DFT results

We ran r2SCAN on HSE06 geometries on a N self-interstitial in wurtzite AlN (P6₃mc) (charge 0, spin 1/2, about Cs symmetry, nucleus: Al with 4 N at 1.84 to 1.87 Å, 1.84 Å from the atom with the most spin) (remark: the isotropic part lacks core polarization) and found that its isotropic hyperfine parameter a for ²⁷Al is -23.2 MHz and its ²⁷Al anisotropic hyperfine constant b (A∥ = a + 2b) is -0.63 MHz.